DFT results

Crystal & Space group & Functional & Formation energy per atom [eV atom⁻¹] \\
\hline
cubic GaPdRhHf & F$\bar{4}$3m & DFT-r2SCAN & -0.81 \\
tetragonal PtCa$_{2}$SrBa & P4/mmm & DFT-r2SCAN & -0.46 \\
orthorhombic NiVSi & Pnma & DFT-r2SCAN & -0.62 \\
monoclinic SnBiSe & Cm & r2SCAN+rVV10 & -0.25 \\
BaGaNbO5 & C2/c & DFT-r2SCAN & -2.81 \\
tetragonal Al$_{4}$GaPt$_{3}$Ca$_{2}$ & P$\bar{4}$m2 & DFT-r2SCAN & -0.94 \\
Zr4GaAsN2 & P-6m2 & DFT-r2SCAN & -1.38 \\
BiBO3 & R3m & DFT-r2SCAN & -1.94 \\
orthorhombic Ga$_{5}$Pd$_{3}$Sr & Cmcm & DFT-r2SCAN & -0.58 \\
tetragonal CaSrS$_{2}$ & P4/mmm & r2SCAN+rVV10 & -2.46 \\
monoclinic SnY$_{2}$K$_{2}$S$_{6}$ & C2/m & r2SCAN+rVV10 & -1.71 \\
rhombohedral GaRb$_{5}$As$_{2}$ & R$\bar{3}$m & r2SCAN+rVV10 & -0.35 \\
LuAg6O8Cl & Fm-3m & DFT-r2SCAN & -0.80 \\
CeBr2Cl2 & P2/c & r2SCAN+rVV10 & -1.96 \\
Pa3Cu2Si4 & C2/m & DFT-r2SCAN & -0.53 \\
CuSc5Te8 & F-43m & r2SCAN+rVV10 & -1.22 \\
hexagonal Bi$_{2}$CoHf$_{6}$ & P$\bar{6}$2m & DFT-r2SCAN & -0.27 \\
tetragonal PdRh$_{4}$La$_{2}$Ge$_{3}$ & P$\bar{4}$m2 & DFT-r2SCAN & -0.86 \\
monoclinic CeTl$_{3}$Sb$_{2}$Te$_{6}$ & C2/m & r2SCAN+rVV10 & -0.56 \\
rhombohedral Cu$_{2}$TlAsCl$_{6}$ & R$\bar{3}$ & r2SCAN+rVV10 & -0.78 \\
K3Cu8S6 & C2/m & DFT-r2SCAN & -0.61 \\
orthorhombic AuLu$_{2}$ & Pnma & DFT-r2SCAN & -0.71 \\
tetragonal Ga$_{4}$Cu$_{3}$RuY$_{2}$ & P$\bar{4}$m2 & DFT-r2SCAN & -0.49 \\
Pd4Ag3Bi2 & P-3m1 & DFT-r2SCAN & -0.14 \\